DFT results

compound; symmetry; system; theory; atomic volume [Å3/atom]
AgBiO2; R-3m; -; DFT-LDA; 17.5
Hf2TiC3; P-3m1; -; PET-OMAD-S (machine-learned potential); 11.5
AgCuSnBi; P3m1; -; PET-OMat-S (machine-learned potential); 23.2
ThAl; Cmcm; -; r2SCAN+rVV10; 26.7
ordered In0.5Ga0.5Te; I222; under uniaxial strain of +1.5% in the [100] direction; DFT (PBE); 31.1
Sr2HfZrO6; I4/m; -; MACE-MPA-0 (machine-learned potential); 14.2
WMoSe2Te2; P21/m; -; PBE+D3(BJ); 22.8
ordered Ga0.5Al0.5As; Cm; atomic ordering with Cm symmetry; PET-MAD-S 1.6+D3(BJ) (machine-learned potential); 22.5
Ge2Sb2SeSTe3; Cm; at 4 GPa; r2SCAN meta-GGA; 26.8
YSc2InN4; I4/mmm; -; DFT (PBE); 12.8
W3MnB2C; Cmcm; -; DFT (PBE); 10.4
Cd2Bi2O7; C2/m; -; PET-MAD-S 1.6 (machine-learned potential); 16.6
ZnScGaC2; P-4m2; -; SevenNet-0 (machine-learned potential); 13.6
ScAlN2; R-3m; +1% biaxial strain in the (11-20) plane; vdW-DF-cx; 10.0
ZnHfO3; R3c; (11-20) in-plane biaxial strain of +1%; SevenNet-l3i5 (machine-learned potential); 12.0
ScAgO2; R3m; -; SevenNet-l3i5+D3(BJ) (machine-learned potential); 13.2